First-principles data

In₄PAs₂Sb (space group P4̄m2) by DFT (PBEsol) -> Voigt–Reuss–Hill shear modulus 24.73 GPa, Hill-averaged Young's modulus 64.37 GPa, stiffness matrix element C11 91.16 GPa, stiffness matrix element C12 28.16 GPa, stiffness matrix element C13 42.89 GPa, stiffness matrix element C33 75.52 GPa
Mo₂IrNi (space group Pmm2) by PET-OMat-S (machine-learned potential) -> Voigt–Reuss–Hill shear modulus 83.71 GPa, Hill-averaged Young's modulus 226.4 GPa, Voigt-Reuss-Hill Poisson ratio ν_VRH 0.353, longitudinal sound speed in the polycrystalline material 5.320 km s⁻¹, S-wave velocity of the polycrystalline material 2.538 km s⁻¹, θD from elastic constants 351.4 K